rubidium tetrabromoaurate (space group C2/c, no. 15) was studied in PBE, where its calculated energy gap equals 1.5 eV.
cesium bromodiiodide (space group Pmn2_1, no. 31) was studied in HSE06, where its calculated energy gap equals 3.0 eV.
Within r2SCAN, Nb5Pd2B12 (space group Immm) is found to have a calculated energy gap of 0.0 eV.
NaTiF5 (space group P21/m) was studied in r2SCAN+rVV10, where its calculated energy gap equals 4.8 eV.
NaAgI2 (space group R-3m, no. 166) was studied in HSE06, where its calculated energy gap equals 3.3 eV.
Au3InSe4 (space group Ibam, no. 72) was studied in HSE06, where its calculated energy gap equals 1.4 eV.
LiAlH4 (space group C2221) was studied in r2SCAN, where its calculated energy gap equals 5.8 eV.
TiWFe2B2 (space group P-62m, no. 189) was studied in r2SCAN, where its calculated energy gap equals 0.0 eV.
ZrNbV4 (space group F-43m) was studied in PBE, where its calculated energy gap equals 0.0 eV.
TlSrF5 (space group P4/mmm, no. 123) was studied in HSE06, where its calculated energy gap equals 3.3 eV.
Ce5Fe2B6 (space group R-3m) was studied in PBE, where its calculated energy gap equals 0.0 eV.
Within HSE06, rock-salt EuTe (space group Fm-3m) is found to have a calculated energy gap of 0.8 eV. When it is measured, the optical gap is 2.0 eV (4f-5d edge, optical spectroscopy).